Task: estimate the r2SCAN meta-GGA result for a free-standing 0.94 nm diameter [111] nanowire of OsSi [Pm-3m] (28 atoms per repeat, as Os14Si14).
Answer: density of states at the Fermi level 0.726 states/(eV atom)